formula & space group & case & functional & remark & result \\
\hline
TaSi2 & P6222 & Mg migration by the vacancy mechanism, on Si's site, paired with a vacancy of Si & optB86b-vdW on r2SCAN geometries & the same calculation in r2SCAN missed its lab check & activation energy of diffusion at a fixed vacancy concentration 0.81 eV \\
ZrN (100) surface, no adsorbates & - & etch step NF3(g) → 3 F (each on 1 Zr) + N (on 1 N and 2 Zr) (NF3 breaking its N-F bond), 1.36 nm² supercell & rev-vdW-DF2//r2SCAN+rVV10 & not checked against measurements & ΔE from the separated reactants to the product -11.94 eV \\
rutile cell of 8 TiO2 formula units in which 1 Be and 2 Sb occupy Ti sites & - & stress-free P1 phase, most stable arrangement tested, ideal rutile frame with a ≤ b, single-domain state at fixed strain and 0 K & DFT (LDA) & the same calculation in r2SCAN+rVV10 missed its lab check; the rutile cell is partly reconstructed; the cell is polar, so this may be a frozen ferroelectric's response; undoped rutile TiO2 comes out much too soft & orientationally averaged static dielectric constant 35.1; static dielectric constant along a 32.4; ε_b(0) 37.4; static dielectric tensor component ε_cc 35.6 \\
the aqueous conversion of [Ni(C6H12NO4)(H2O)2]⁺ (octahedral, triplet, ligand bound by 2 alcohol OH, 1 amine N and 1 carboxyl O, protonated at coordinated alcohol O ×2) to [Ni(C6H12NO4)(H2O)3]⁺ (octahedral, triplet, ligand bound by 1 alcohol OH, 1 amine N and 1 carboxyl O, protonated at alcohol O and coordinated alcohol O) & - & balanced by liquid water; ligand, in any protonation state: bicinate & LC-ωPBE-D3(BJ)/SMD//B3LYP-D4 with no outer waters & not checked against measurements & standard Gibbs free energy change at 25 °C 15.9 kJ mol⁻¹ \\
SiIN(CH3)2 adsorbed on Si-terminated ZrSi2(021) (axes c < a < b) & - & - & r2SCAN+rVV10//rev-vdW-DF2 & the same calculation in rev-vdW-DF2 missed its lab check & formation energy against CH4(g), NH3(g), SiH4(g), HI(g) and H2(g) -0.43 eV \\
HfSiO4 & I41/amd & B on Si's site, charge -1, D2d symmetry, local vibrational mode: the highest of 3, in a phonon gap & DFT-r2SCAN & - & KE(defect B)/KE(mode) 0.78; angle between the c axis and the displacement of the defect B atom 0 deg \\
low-density a-InGaZnO4 model with ρ = 5.53 g·cm⁻³ & - & O atom (neighbours Ga at 1.82 Å (which has 5 O), Ga at 1.88 Å (5 O), Zn at 1.92 Å (4 O); 3.46 Å from the defect) at interstitial H (charge -1; as H on metal; nearest metals In at 1.9 Å, In at 2.3 Å, Ga at 3.2 Å, In at 3.2 Å and In at 3.3 Å) & HSE06 on r2SCAN geometries & such values missed their lab check; a learned potential made the glass; usually not the lowest form at this charge & ¹⁷O QCC (C_Q) 5.22 MHz; η_Q 0.35 \\
reaction of adsorbed cyclo[CH(O)CHCHCHCHCH] with adsorbed O to adsorbed cyclo[CCHCH(O)CHCHCH] and OH on Ru(10-15) & - & - & rev-vdW-DF2 & - & d_TS(C-H), breaking bond 1.41 Å; length of the forming H-O bond in the transition state 1.20 Å; imaginary frequency of the transition state (magnitude, rigid slab) 1340 1/cm; Bader charge on the adsorbate in the transition state (net) -1.58 e; ΔZPE‡ (forward) -0.16 eV \\
H–H bond cleavage (H2* → 2 H*) on Mo(110) at a Cp precoverage of 2.3 per nm² & - & supercell area of 1.75 nm² & RPBE//rev-vdW-DF2 & the clean surface's value is doubtful; the clean surface's cell may differ in width & transition-state energy relative to that on the clean surface, both referenced to the gas phase 0.08 eV \\
the reaction WOCl4(g) + 5 SiH2I2(g) → WSi2(s) + 2 SiCl2(g) + SiO(g) + 10 HI(g) & - & - & optB88-vdW//rev-vdW-DF2 & this method missed its lab check, putting depositions too far uphill & ΔE_rxn (electronic) 8.34 eV; Gibbs free energy change at 200 °C for gaseous reactants and products each at 1 bar 3.44 eV; Gibbs free energy change at 300 °C for gaseous reactants and products each at 1 bar 2.54 eV; Gibbs free energy change at 400 °C for gaseous reactants and products each at 1 bar 1.64 eV \\
third transition state in the aqueous cleavage of the B-O bond of B(OH)2-OB(OH)2 (a cluster model of B2O3) by acid hydrolysis with H3O⁺ & - & 3 further explicit waters, etchant at 1 mol/L, associative path; at this point: B-O breaks and H transfer & ωB97M-V/SMD//B3LYP-D4 & - & B–O(leaving group) Wiberg bond index 0.30; q_IAO(central B) 0.95 e; q_IAO(leaving O) -0.66 e \\
clean W(110) & - & reaction Ru(EtCp)2 → C14H17Ru* + H* (by C-H scission; Ru(EtCp)2 = bis(ethylcyclopentadienyl)ruthenium) at a full inhibitor layer of butanethiol (bound by BuSH → C4H9* + S* + ½ H2; 2.7 per nm²), less one molecule per cell,, supercell area 1.48 nm², p_gas = 10 Pa & transition-state theory on r2SCAN+rVV10 & not checked against measurements; a spectator ligand has slipped on or left its metal; assumes that the H is carried off; no path to this product was searched; with estimated vibrations & log10 of the net turnover frequency in s⁻¹ at 150 °C, neglecting competing reactions 1.0; log10 of the net turnover frequency in s⁻¹ at 250 °C, neglecting competing reactions 3.3; log10 of the net turnover frequency in s⁻¹ at 350 °C, neglecting competing reactions 4.0 \\
3C-SiC & - & Mg substitutional on Si & DFT-r2SCAN & - & unpaired electron count at charge -1 1; unpaired electron count at charge -2 0.0 \\
(001)-oriented polar orthorhombic Hf0.5Zr0.5O2 (space group Pca2_1) between short-circuited oxygen-terminated RuO2(100) electrodes & - & 8 cation planes thick, ordered alloy, rutile RuO2 strained to fit the film, abrupt single-domain model, polarization counted from cubic fluorite & r2SCAN+rVV10 & not checked against measurements & min. principal electrode strain for lattice matching to the film (tensile > 0) -4.0 %; upper principal value of the electrode's lattice-mismatch strain when fitted to the film (positive if stretched) -1.3 % \\
an O vacancy in amorphous In-Ga-Zn oxide (In:Ga:Zn = 1:3:2) & - & 168-atom sample no. 3 & HSE06 (relaxed in HSE06) + transition-state theory with r2SCAN prefactors & a learned potential made the glass; not checked against measurements & log10 of the effective defect diffusivity in cm²/s at 100 °C, Fermi level at the conduction band minimum, including trapping at charge 0 -27.0; log10 of the effective defect diffusivity in cm²/s at 200 °C, Fermi level at the conduction band minimum, including trapping at charge 0 -21.5; log10 of the effective defect diffusivity in cm²/s at 300 °C, Fermi level at the conduction band minimum, including trapping at charge 0 -18.0; log10 of the effective defect diffusivity in cm²/s at 400 °C, Fermi level at the conduction band minimum, including trapping at charge 0 -15.5 \\
gas-phase dissociative ionization e⁻ + AlMe3(NH3) → AlMe3⁺ + NH3 + 2 e⁻ & - & - & r2SCAN-D4//ωB97X-D3(BJ) & not checked against measurements & E_th (thermochemical, 0 K) 9.66 eV \\
gaseous toluene & - & C atom (bonded to H and 2 C; the 3rd highest in binding energy of 3 such; one of 2 alike), isolated gas-phase molecule & r2SCAN on r2SCAN+rVV10 geometries & - & net Bader charge of the carbon atom in the ground state 0.02 e; Bader charge of C with the core hole (hole charge included) -1.23 e \\
interstitial H in amorphous Ga-Zn oxide (Ga:Zn = 5:1) & - & - & HSE06 (relaxed in HSE06) & a learned potential made the glass; probably too shallow; leaves out levels buried in the valence band & site-to-site standard deviation of the filled Kohn-Sham H level, q = -1 0.19 eV \\
CCHCHCHC adsorbate on (021)-oriented C49 TiSi2 terminated by its Si plane (lattice constants a < c < b) & - & - & RPBE//rev-vdW-DF2 & the same calculation in rev-vdW-DF2 missed its lab check & E_form using CH4 gas and H2 gas as references 7.38 eV \\
amorphous mixed oxide of indium, gallium and zinc in the atomic proportions 5:1:3 & - & Zn atom (bonded to 4 O and 1 H; to 4 O without the defect; 1.76 Å from the defect) at interstitial H (charge -1; as H on metal; nearest metals Zn at 1.7 Å, Zn at 1.8 Å, Zn at 1.9 Å, In at 3.3 Å and In at 3.3 Å) & HSE06 on r2SCAN geometries & such values missed their lab check; a learned potential made the glass; usually not the lowest form at this charge & ⁶⁷Zn quadrupolar coupling constant C_Q 13.6 MHz \\
amorphous mixed oxide of indium, gallium and zinc in the atomic proportions 5:1:6 & - & O atom (bonded to 1 In, 1 Ga and 2 Zn; 2.89 Å from the defect) at interstitial H (charge +1; as a hydroxyl; nearest metals Zn at 2.4 Å, Zn at 2.6 Å, In at 2.7 Å, In at 2.9 Å and Zn at 3.0 Å) & DFT-r2SCAN & not checked against measurements; a learned potential made the glass; without the cell's charged background, about 0.2 eV higher per unit of positive charge; with the core hole its sign may differ & ΔE_B(O 1s, initial state) with respect to the pristine-film O average 0.29 eV; initial-state O 1s core-level binding energy shift relative to the same atom in the defect-free structure 0.15 eV \\
gaseous RhOCl2⁺ & - & triplet, cation of: dichlorooxorhodium & ωB97X-D3(BJ) & a ground state's spin is unsure & zero-point energy 0.149 eV \\
interfacial Si in the Cu(111)/Ti-TiN(111) coincidence interface (Ti-terminated TiN) & - & most stable interstitial site, solute density one per 0.66 nm², cells matched 4:3 at the surfaces, in-plane twist 30°, TiN strains -2.4% and -2.4% & DFT-r2SCAN & not checked against measurements; an idealized interface, with no sites tried inside the TiN & energy of the segregated solute minus that of the solute on a substitutional site in bulk Cu 0.24 eV \\
aqueous cleavage of the Si-C bond of Si(OH)3-C≡CH (a cluster model of a low-k film, as made or after a plasma) by HF2⁻ & - & explicit solvation by 3 further H2O, 1 mol dm⁻³ etchant, by an associative mechanism & ωB97M-V/C-PCM//B3LYP-D4 & this method missed its lab check; the change with temperature is unreliable; B3LYP-D4 and ωB97M-V disagree, so the saddle may be misplaced & log10 of the Eyring rate constant per bond (s⁻¹) at 80 °C and 1 M etchant 2.6 \\